First-principles data

Task: estimate the G0W0@ωB97X-D3(BJ)//ωB97X-D3(BJ) result for gaseous MoCl5(hmds) (name: (bis(trimethylsilyl)amido)pentachloromolybdenum) (remark: not checked against measurements).
Answer: EB of occupied level 1 (numbered from the HOMO, degenerate levels grouped) 9.8 eV, EB of occupied level 2 (numbered from the HOMO, degenerate levels grouped) 9.8 eV, EB of occupied level 3 (numbered from the HOMO, degenerate levels grouped) 10.2 eV, EB of occupied level 4 (numbered from the HOMO, degenerate levels grouped) 10.3 eV, EB of occupied level 5 (numbered from the HOMO, degenerate levels grouped) 10.5 eV and EB of occupied level 6 (numbered from the HOMO, degenerate levels grouped) 10.9 eV